Calculated properties

Compound, Case, Method, Remark, Bader atomic charge q(Si) in the electronic ground state [e], "QTAIM charge of Si in the presence of the core hole, including the hole's charge [e]"
"OH/H-terminated Si0.5Ge0.5(100) (OH on Si and H on Ge of each dimer, alternating sides along the row)", "surface Si atom (bonded to 2 Ge, and to 2 O of the adsorbate; 4.3 Å below the adsorbate-free surface's top heavy atom) beside reacted O3 (split into 3 × O (on Si)), coverage 0.82 per nm²", r²SCAN on r²SCAN+rVV10 geometries, one random arrangement of the alloy; other products may be lower, 1.89, 1.41